Relaxed structures from a DFT study of the reaction WF5* → WF4* + F* (further dissociation; following WF6 → WF5* + F*; the grafted W is bonded to four Ta of the surface) on bare Ta(110)

They can include metastable forms and reference structures, such as a clean host or a free molecule. Learned potentials proposed many of the starting structures, and made any amorphous part.

A slab (F6Ta64W), relaxed in r2SCAN+rVV10 with the first 32 atoms held:
71
Lattice="11.4097 0 0 -3.8032 10.7572 0 0 0 22.5" pbc="T T F"
Ta 0.951 1.345 6
Ta 3.803 1.345 6
Ta 6.656 1.345 6
Ta 9.508 1.345 6
Ta 0 4.034 6
Ta 2.852 4.034 6
Ta 5.705 4.034 6
Ta 8.557 4.034 6
Ta -0.951 6.723 6
Ta 1.902 6.723 6
Ta 4.754 6.723 6
Ta 7.606 6.723 6
Ta -1.902 9.412 6
Ta 0.951 9.412 6
Ta 3.803 9.412 6
Ta 6.656 9.412 6
Ta 0 0 8.329
Ta 2.852 0 8.329
Ta 5.705 0 8.329
Ta 8.557 0 8.329
Ta -0.951 2.689 8.329
Ta 1.902 2.689 8.329
Ta 4.754 2.689 8.329
Ta 7.606 2.689 8.329
Ta -1.902 5.379 8.329
Ta 0.951 5.379 8.329
Ta 3.803 5.379 8.329
Ta 6.656 5.379 8.329
Ta -2.852 8.068 8.329
Ta 0 8.068 8.329
Ta 2.852 8.068 8.329
Ta 5.705 8.068 8.329
Ta 9.535 1.353 10.63
Ta -0.008 4.035 10.648
Ta 8.539 4.039 10.643
Ta 1.837 6.639 10.552
Ta 3.882 9.486 10.554
Ta 0.965 1.33 10.652
Ta 3.808 1.341 10.655
Ta 6.653 1.35 10.693
Ta 2.854 4.006 10.652
Ta 5.698 4.033 10.668
Ta -0.982 6.72 10.663
Ta 4.765 6.736 10.682
Ta 7.606 6.729 10.657
Ta -1.897 9.399 10.67
Ta 0.954 9.434 10.677
Ta 6.678 9.405 10.652
Ta 2.789 8.038 12.524
Ta 9.505 5.362 12.849
Ta 2.84 0.021 12.901
Ta -0.902 2.696 12.871
Ta 1.896 2.724 12.866
Ta 4.735 2.674 12.868
Ta 7.617 2.692 12.945
Ta 6.658 5.374 12.883
Ta 8.51 8.073 12.918
Ta 7.59 10.717 12.904
Ta 4.847 10.755 12.863
Ta 0.94 5.366 13.102
Ta 3.817 5.36 13.064
Ta -0.047 8.13 13.083
Ta 5.682 8.127 13.1
Ta 1.906 10.728 13.115
F 7.339 0.991 14.309
W 2.477 7.558 14.875
F 4.508 8.187 14.951
F 1.287 5.838 15.078
F 3.67 5.915 15.091
F 0.507 8.074 15.111
F 2.392 9.582 15.061

A slab (F6Ta64W), relaxed in r2SCAN+rVV10 with the first 32 atoms held:
71
Lattice="11.4097 0 0 -3.8032 10.7572 0 0 0 22.5" pbc="T T F"
Ta 0.951 1.345 6
Ta 3.803 1.345 6
Ta 6.656 1.345 6
Ta 9.508 1.345 6
Ta 0 4.034 6
Ta 2.852 4.034 6
Ta 5.705 4.034 6
Ta 8.557 4.034 6
Ta -0.951 6.723 6
Ta 1.902 6.723 6
Ta 4.754 6.723 6
Ta 7.606 6.723 6
Ta -1.902 9.412 6
Ta 0.951 9.412 6
Ta 3.803 9.412 6
Ta 6.656 9.412 6
Ta 0 0 8.329
Ta 2.852 0 8.329
Ta 5.705 0 8.329
Ta 8.557 0 8.329
Ta -0.951 2.689 8.329
Ta 1.902 2.689 8.329
Ta 4.754 2.689 8.329
Ta 7.606 2.689 8.329
Ta -1.902 5.379 8.329
Ta 0.951 5.379 8.329
Ta 3.803 5.379 8.329
Ta 6.656 5.379 8.329
Ta -2.852 8.068 8.329
Ta 0 8.068 8.329
Ta 2.852 8.068 8.329
Ta 5.705 8.068 8.329
Ta 9.509 1.313 10.628
Ta 3.798 1.353 10.631
Ta -0.017 4.022 10.626
Ta 8.549 4.018 10.638
Ta 1.907 6.738 10.635
Ta 7.615 6.706 10.649
Ta -1.886 9.416 10.649
Ta 0.96 9.424 10.64
Ta 3.834 9.426 10.599
Ta 6.673 9.391 10.633
Ta 0.954 1.332 10.653
Ta 6.647 1.341 10.675
Ta 5.712 4.035 10.654
Ta 2.85 4.059 10.68
Ta -0.94 6.734 10.711
Ta 4.762 6.729 10.684
Ta -0.913 2.621 12.821
Ta 1.916 2.733 12.85
Ta 4.723 2.723 12.818
Ta 9.443 5.325 12.844
Ta -2.809 8.077 12.834
Ta 2.885 8.148 12.832
Ta 5.655 0.023 12.943
Ta 2.824 0.069 12.89
Ta 6.726 5.276 12.915
Ta 0.921 5.363 12.942
Ta 4.817 10.687 12.898
Ta 7.574 10.698 12.899
Ta 7.656 2.663 12.952
Ta 5.777 8.063 12.959
Ta 3.769 5.429 13.181
Ta 0.052 8.221 13.163
F 7.173 0.939 14.276
F 5.578 6.435 14.34
F 0.771 5.418 15.035
W 2.016 7.006 15.019
F 3.389 5.588 15.294
F 0.27 7.973 15.255
F 3.016 8.234 16.022

A slab (F6Ta64W), relaxed in r2SCAN+rVV10 with the first 32 atoms held:
71
Lattice="11.4097 0 0 -3.8032 10.7572 0 0 0 22.5" pbc="T T F"
Ta 0.951 1.345 6
Ta 3.803 1.345 6
Ta 6.656 1.345 6
Ta 9.508 1.345 6
Ta 0 4.034 6
Ta 2.852 4.034 6
Ta 5.705 4.034 6
Ta 8.557 4.034 6
Ta -0.951 6.723 6
Ta 1.902 6.723 6
Ta 4.754 6.723 6
Ta 7.606 6.723 6
Ta -1.902 9.412 6
Ta 0.951 9.412 6
Ta 3.803 9.412 6
Ta 6.656 9.412 6
Ta 0 0 8.329
Ta 2.852 0 8.329
Ta 5.705 0 8.329
Ta 8.557 0 8.329
Ta -0.951 2.689 8.329
Ta 1.902 2.689 8.329
Ta 4.754 2.689 8.329
Ta 7.606 2.689 8.329
Ta -1.902 5.379 8.329
Ta 0.951 5.379 8.329
Ta 3.803 5.379 8.329
Ta 6.656 5.379 8.329
Ta -2.852 8.068 8.329
Ta 0 8.068 8.329
Ta 2.852 8.068 8.329
Ta 5.705 8.068 8.329
Ta 0.971 1.35 10.644
Ta 9.513 1.338 10.642
Ta 5.709 4.037 10.625
Ta 8.544 4.042 10.635
Ta -0.013 4.051 10.612
Ta -0.975 6.737 10.641
Ta 1.892 6.725 10.648
Ta -1.901 9.419 10.636
Ta 3.807 9.405 10.647
Ta 3.815 1.327 10.656
Ta 6.668 1.342 10.67
Ta 2.864 4.022 10.675
Ta 4.742 6.72 10.658
Ta 7.58 6.738 10.656
Ta 0.959 9.398 10.667
Ta 6.652 9.421 10.686
Ta 0.099 0.014 12.845
Ta 4.811 2.654 12.823
Ta 7.611 2.703 12.85
Ta -0.942 2.762 12.815
Ta 2.832 0.03 12.901
Ta 1.91 2.692 12.947
Ta 3.86 5.295 12.921
Ta 6.668 5.329 12.892
Ta 0.804 5.391 12.874
Ta 9.461 5.411 12.901
Ta 2.814 8.011 12.931
Ta -0.083 8.093 12.853
Ta 8.551 8.079 12.877
Ta 8.614 0.035 12.985
Ta 5.68 8.02 13.162
Ta 1.959 10.698 13.195
F 2.273 4.54 14.251
W 3.808 9.335 14.993
F 8.809 0.179 15.138
F 2.683 7.66 15.073
F 5.463 8.179 15.214
F 2.167 10.518 15.243
F 3.778 9.288 16.919

A slab (F6Ta64W), relaxed in r2SCAN+rVV10 with the first 32 atoms held:
71
Lattice="11.4097 0 0 -3.8032 10.7572 0 0 0 22.5" pbc="T T F"
Ta 0.951 1.345 6
Ta 3.803 1.345 6
Ta 6.656 1.345 6
Ta 9.508 1.345 6
Ta 0 4.034 6
Ta 2.852 4.034 6
Ta 5.705 4.034 6
Ta 8.557 4.034 6
Ta -0.951 6.723 6
Ta 1.902 6.723 6
Ta 4.754 6.723 6
Ta 7.606 6.723 6
Ta -1.902 9.412 6
Ta 0.951 9.412 6
Ta 3.803 9.412 6
Ta 6.656 9.412 6
Ta 0 0 8.329
Ta 2.852 0 8.329
Ta 5.705 0 8.329
Ta 8.557 0 8.329
Ta -0.951 2.689 8.329
Ta 1.902 2.689 8.329
Ta 4.754 2.689 8.329
Ta 7.606 2.689 8.329
Ta -1.902 5.379 8.329
Ta 0.951 5.379 8.329
Ta 3.803 5.379 8.329
Ta 6.656 5.379 8.329
Ta -2.852 8.068 8.329
Ta 0 8.068 8.329
Ta 2.852 8.068 8.329
Ta 5.705 8.068 8.329
Ta 9.516 1.342 10.632
Ta 0.964 1.359 10.642
Ta 5.71 4.03 10.626
Ta 8.549 4.044 10.646
Ta -0.011 4.056 10.61
Ta -0.971 6.741 10.632
Ta 1.885 6.73 10.642
Ta 4.748 6.715 10.639
Ta 7.585 6.727 10.646
Ta -1.905 9.43 10.645
Ta 3.799 9.399 10.64
Ta 3.802 1.335 10.657
Ta 6.661 1.328 10.673
Ta 2.859 4.035 10.673
Ta 0.95 9.399 10.694
Ta 6.654 9.412 10.702
Ta 4.787 2.661 12.819
Ta -0.975 2.778 12.804
Ta 8.523 8.059 12.835
Ta 0.101 0.045 12.863
Ta 8.609 0.025 12.937
Ta 2.788 0.095 12.918
Ta 7.579 2.682 12.859
Ta 3.864 5.335 12.921
Ta 6.682 5.313 12.896
Ta -1.909 5.432 12.897
Ta 0.833 5.411 12.872
Ta 2.843 8.014 12.916
Ta -0.104 8.066 12.95
Ta 1.868 2.712 12.952
Ta 5.678 7.962 13.136
Ta 1.941 10.74 13.158
F 2.305 4.531 14.262
F 0.201 9.676 14.321
W 3.848 9.372 14.921
F 8.898 0.172 15.111
F 2.572 7.836 15.117
F 5.454 8.206 15.236
F 2.332 10.604 15.292

A slab (F6Ta64W), relaxed in r2SCAN+rVV10 with the first 32 atoms held:
71
Lattice="11.4097 0 0 -3.8032 10.7572 0 0 0 22.5" pbc="T T F"
Ta 0.951 1.345 6
Ta 3.803 1.345 6
Ta 6.656 1.345 6
Ta 9.508 1.345 6
Ta 0 4.034 6
Ta 2.852 4.034 6
Ta 5.705 4.034 6
Ta 8.557 4.034 6
Ta -0.951 6.723 6
Ta 1.902 6.723 6
Ta 4.754 6.723 6
Ta 7.606 6.723 6
Ta -1.902 9.412 6
Ta 0.951 9.412 6
Ta 3.803 9.412 6
Ta 6.656 9.412 6
Ta 0 0 8.329
Ta 2.852 0 8.329
Ta 5.705 0 8.329
Ta 8.557 0 8.329
Ta -0.951 2.689 8.329
Ta 1.902 2.689 8.329
Ta 4.754 2.689 8.329
Ta 7.606 2.689 8.329
Ta -1.902 5.379 8.329
Ta 0.951 5.379 8.329
Ta 3.803 5.379 8.329
Ta 6.656 5.379 8.329
Ta -2.852 8.068 8.329
Ta 0 8.068 8.329
Ta 2.852 8.068 8.329
Ta 5.705 8.068 8.329
Ta 0.966 1.346 10.633
Ta 3.813 1.337 10.649
Ta 9.52 1.336 10.636
Ta -0.012 4.044 10.608
Ta 5.705 4.046 10.626
Ta 8.545 4.031 10.642
Ta -0.968 6.729 10.64
Ta 1.887 6.72 10.635
Ta -1.901 9.408 10.642
Ta 3.809 9.41 10.636
Ta 6.662 1.348 10.651
Ta 2.857 4.02 10.675
Ta 4.748 6.733 10.662
Ta 7.599 6.731 10.653
Ta 0.952 9.406 10.68
Ta 6.658 9.423 10.709
Ta -0.946 2.74 12.818
Ta 4.788 2.689 12.832
Ta 2.863 0.041 12.851
Ta 8.577 0.034 12.937
Ta 1.859 2.673 12.947
Ta 7.571 2.69 12.853
Ta 3.859 5.343 12.927
Ta 6.687 5.336 12.883
Ta 0.846 5.377 12.861
Ta 9.499 5.388 12.905
Ta -2.802 8.009 12.901
Ta 2.809 8.024 12.906
Ta -0.078 8.066 12.875
Ta 0.113 0.034 12.956
Ta 5.685 7.999 13.132
Ta 5.747 0.012 13.158
F 2.313 4.512 14.257
F 7.397 9.176 14.307
W 3.783 9.353 14.919
F 8.887 0.1 15.129
F 2.584 7.75 15.091
F 5.303 8.12 15.265
F 2.18 10.525 15.255

A slab (F6Ta64W), relaxed in r2SCAN+rVV10 with the first 32 atoms held:
71
Lattice="11.4097 0 0 -3.8032 10.7572 0 0 0 22.5" pbc="T T F"
Ta 0.951 1.345 6
Ta 3.803 1.345 6
Ta 6.656 1.345 6
Ta 9.508 1.345 6
Ta 0 4.034 6
Ta 2.852 4.034 6
Ta 5.705 4.034 6
Ta 8.557 4.034 6
Ta -0.951 6.723 6
Ta 1.902 6.723 6
Ta 4.754 6.723 6
Ta 7.606 6.723 6
Ta -1.902 9.412 6
Ta 0.951 9.412 6
Ta 3.803 9.412 6
Ta 6.656 9.412 6
Ta 0 0 8.329
Ta 2.852 0 8.329
Ta 5.705 0 8.329
Ta 8.557 0 8.329
Ta -0.951 2.689 8.329
Ta 1.902 2.689 8.329
Ta 4.754 2.689 8.329
Ta 7.606 2.689 8.329
Ta -1.902 5.379 8.329
Ta 0.951 5.379 8.329
Ta 3.803 5.379 8.329
Ta 6.656 5.379 8.329
Ta -2.852 8.068 8.329
Ta 0 8.068 8.329
Ta 2.852 8.068 8.329
Ta 5.705 8.068 8.329
Ta 9.511 1.336 10.643
Ta 0.975 1.354 10.639
Ta -0.014 4.047 10.613
Ta 5.707 4.04 10.638
Ta 8.535 4.047 10.63
Ta -0.964 6.724 10.629
Ta 1.899 6.723 10.64
Ta 3.801 9.408 10.638
Ta 3.813 1.328 10.656
Ta 6.662 1.344 10.655
Ta 2.868 4.023 10.672
Ta 4.754 6.726 10.659
Ta 7.59 6.745 10.661
Ta -1.902 9.411 10.676
Ta 0.967 9.396 10.668
Ta 6.645 9.406 10.671
Ta 0.03 0.031 12.774
Ta 4.771 2.645 12.831
Ta -0.976 2.769 12.813
Ta 7.582 2.713 12.851
Ta 3.892 5.298 12.918
Ta 0.849 5.379 12.868
Ta 6.685 5.364 12.896
Ta 9.479 5.404 12.884
Ta -0.013 8.017 12.863
Ta 2.827 8.011 12.916
Ta 2.828 0.049 12.963
Ta 8.582 0.04 12.98
Ta 1.905 2.685 12.951
Ta 8.555 8.067 12.966
Ta 1.957 10.718 13.122
Ta 5.723 8.038 13.151
F 2.287 4.545 14.266
F -1.315 9.063 14.301
W 3.787 9.351 14.938
F 2.68 7.686 15.106
F 8.73 0.217 15.17
F 2.135 10.461 15.243
F 5.422 8.229 15.257

A slab (F6Ta64W), relaxed in r2SCAN+rVV10 with the first 32 atoms held:
71
Lattice="11.4097 0 0 -3.8032 10.7572 0 0 0 22.5" pbc="T T F"
Ta 0.951 1.345 6
Ta 3.803 1.345 6
Ta 6.656 1.345 6
Ta 9.508 1.345 6
Ta 0 4.034 6
Ta 2.852 4.034 6
Ta 5.705 4.034 6
Ta 8.557 4.034 6
Ta -0.951 6.723 6
Ta 1.902 6.723 6
Ta 4.754 6.723 6
Ta 7.606 6.723 6
Ta -1.902 9.412 6
Ta 0.951 9.412 6
Ta 3.803 9.412 6
Ta 6.656 9.412 6
Ta 0 0 8.329
Ta 2.852 0 8.329
Ta 5.705 0 8.329
Ta 8.557 0 8.329
Ta -0.951 2.689 8.329
Ta 1.902 2.689 8.329
Ta 4.754 2.689 8.329
Ta 7.606 2.689 8.329
Ta -1.902 5.379 8.329
Ta 0.951 5.379 8.329
Ta 3.803 5.379 8.329
Ta 6.656 5.379 8.329
Ta -2.852 8.068 8.329
Ta 0 8.068 8.329
Ta 2.852 8.068 8.329
Ta 5.705 8.068 8.329
Ta 9.517 1.341 10.633
Ta 0.963 1.359 10.643
Ta 5.711 4.029 10.627
Ta 8.55 4.045 10.644
Ta -0.011 4.056 10.61
Ta -0.971 6.741 10.632
Ta 1.886 6.731 10.643
Ta 4.747 6.715 10.639
Ta 7.585 6.728 10.645
Ta -1.906 9.43 10.643
Ta 3.799 9.399 10.642
Ta 3.802 1.334 10.657
Ta 6.662 1.328 10.677
Ta 2.86 4.034 10.673
Ta 0.95 9.399 10.694
Ta 6.654 9.412 10.696
Ta 4.791 2.656 12.817
Ta -0.967 2.774 12.803
Ta 8.524 8.06 12.836
Ta 0.093 0.039 12.86
Ta 8.614 0.024 12.942
Ta 2.786 0.092 12.917
Ta 7.585 2.683 12.858
Ta 3.866 5.333 12.919
Ta 6.685 5.312 12.895
Ta -1.907 5.432 12.9
Ta 0.833 5.412 12.871
Ta 2.845 8.014 12.919
Ta -0.107 8.066 12.949
Ta 1.871 2.715 12.951
Ta 5.679 7.965 13.136
Ta 1.94 10.739 13.163
F 2.306 4.532 14.26
F 0.205 9.677 14.32
W 3.849 9.371 14.925
F 8.89 0.176 15.118
F 2.572 7.836 15.116
F 5.45 8.198 15.239
F 2.334 10.606 15.292
